Simulation summary

compound	symmetry	method	result
Ni7Zn	Fm-3m	DFT-r2SCAN	density ρ 9.20 g/cm3; energy above the convex hull of competing phases 12 meV/atom; E_coh per atom 4.31 eV atom⁻¹; total density of states (TDOS) at EF 0.97 per eV per atom
PbOs2O6	P-31m	DFT-r2SCAN	volume 14.0 Å^3/atom